compound & space group & case & functional & remark & surface formation energy [J/m²] \\
\hline
La$_{2}$Cu$_{6}$P$_{3}$ & P-62m & (10-10) face, 12.4 Å thick film & HSE06 & doubtful: it includes the strain energy of another functional's geometry & 0.93 \\
IrNi & I4$_{1}$/amd & (001) face, 9.3 Å thick film & r2SCAN+rVV10 & doubtful: it includes the strain energy of another functional's geometry & 3.51 \\